First-principles data

adsorbate-free W(110), N atom (bonded to 2 C and Hf, and to W of the surface; one of 3 alike) of intact adsorbed Hf(NEtMe)4, coverage 0.67 per nm² / RPBE ΔSCF on r2SCAN+rVV10 geometries (remark: not checked against measurements) / core-level N 1s binding-energy shift (relative to N bonded to 2 C and Hf in gaseous Hf(NEtMe)4, after adding the adsorbate-free surface's work function): 0.66 eV
GaN/SiO2 heterostructure formed on the polar surfaces of GaN, N atom (bonded to 1 Si at 1.89 Å and 3 Ga at 1.95 to 2.00 Å; bonded to the added Si; 1.3 Å into the GaN from the interface at the Ga face (0001) of GaN) at a Ga dangling bond (backed by three N) with Si in place of the Ga (charge 0; 0.6 Å into the GaN from the interface at the Ga face (0001) of GaN) in a stack / r2SCAN ΔSCF on HSE06 geometries (remark: atoms' shifts narrowly missed their lab check; one small model of the interface) / N 1s BE shift vs. the same atom without the defect: 0.15 eV
H_fcc/Ru(0001) at θ_H = 1, N atom (in C12H33HfN4, which has no bond to the surface; bonded to H, 2 C and Hf) of reacted Hf(NEtMe)4 (turned into C12H33HfN4 (with H from the slab, with no bond to the surface)), coverage 0.63 per nm² / PBEsol ΔSCF on r2SCAN+rVV10 geometries (remark: not checked against measurements; other products may be lower; the hole is probably overscreened in this small cell) / core-level N 1s binding-energy shift (relative to N bonded to 2 C and Hf in gaseous Hf(NEtMe)4, after adding the adsorbate-free surface's work function): 2.58 eV
alpha-GaN, (Cd_Ga + V_N) complex, charge 0, atom: N with 3 Ga at 1.90 to 1.91 Å and 1 Cd at 2.24 Å, 2.2 Å from the defect / PBEsol ΔSCF on r2SCAN geometries (remark: such values missed their lab check) / N 1s BE shift vs. pristine crystal: -0.62 eV